Calculated properties

monoclinic Rh7Bi4S4 (space group C2/m), (20-1) facet, a half layer of Rh termination above Bi by r2SCAN => outward displacement of the outermost Rh atoms relative to the slab centre -0.40 Å
orthorhombic GeAsTe2 (space group Pmmm), (111) facet, a half layer of GeTe termination above AsTe by r2SCAN+rVV10 => E_surf 0.29 J m-2
GaN, Li-Ca pair (Li_{Ga}–Ca_{Ga}) by r2SCAN => E_bind (Ca_{Ga}′ + Li_{Ga}′ -> (Ca_{Ga}-Li_{Ga})′′, energy released on pairing) 0.04 eV, E_bind (Ca_{Ga}′ + Li_{Ga}′′ -> (Ca_{Ga}-Li_{Ga})′′′, energy released on pairing) -0.92 eV
LaP3O9 (space group C2221), (010) surface, ending in 2 O over 2 P by r2SCAN => E_surf 0.68 J m-2
monoclinic Sr2YSbO6 (space group P2_1/c), La at the Sr position by r2SCAN with HSE06 band edges => unpaired electron number in the q = +1 state 0.00, unpaired electron number in the q = 0 state 1, unpaired electron number in the q = -1 state 0.00
monoclinic Sc2Mn3Ru (space group C2/m), (001) facet, a half layer of Ru termination above Sc by r2SCAN => E_surf 2.14 J m-2
cubic Ba3Ta4O12 (space group Im-3m), neutral Ta monovacancy, Ta-rich growth conditions by r2SCAN => formation energy before geometry optimization 8.56 eV, total moment difference (final − initial) 0.0 μ_B
orthorhombic MoCo2B4 (space group Immm), (112) facet, B termination above CoB by r2SCAN => E_surf 2.07 J m-2